Simulation summary

GGA-PBEsol predicts that Mg2PtAg (P4/mmm) has a lattice parameter along the a axis of 3.116 Å, a length of lattice vector c of 6.800 Å, a ρ_calc of 8.842 g/cc, an average nearest-neighbour interatomic distance of 2.748 Å and a minimum nearest-neighbour distance of 2.712 Å.
GFN1-xTB (tight binding) predicts that a neutral Si vacancy (next to 3 C) in CSi3 (P3m1) (36-atom cell) has an electronic density of states near the Fermi level (within about 0.4 eV) of 0.140 states/eV per atom.
HSE06 predicts that ScAlN2 (P4/mmm) has a theoretical smallest direct gap of 1.825 eV.
LDA gives the AuCuSn2(010) surface (Pnnm) (10.8 Å thick film) a work function φ of 4.64 eV.
PET-MAD-S 1.6 (machine-learned potential) gives HfVTi2Si8 (Cm) an atomic volume of 14.3 Å^3/atom.
LDA gives the ScGe(001) surface (Cmcm) (9.3 Å thick film) (remark: doubtful: it includes the strain energy of another functional's geometry) a specific surface energy of 1.56 J/m².
HSE06 predicts that W3MoS4Se4 (Pmm2) has a theoretical width of the largest electronic gap close to EF of 1.270 eV and a theoretical E_gap (HOMO-LUMO) of 1.270 eV.
PET-OMat-S (machine-learned potential) gives the (110) surface of LiNiCdIn (F-43m) (6.8 Å film) a specific surface energy of 0.84 J/m².